Computed values

reconstructed α-cristobalite SiO2(101) with NH2, after replacing 0.6 NH2 per nm² by F, 1.63 nm^2 surface supercell | rev-vdW-DF2//r2SCAN+rVV10 (remark: the surface is metastable, as it has a lower form) | change in the vacuum level from the unmodified surface, with potentials aligned deep in the slab: 0.25 eV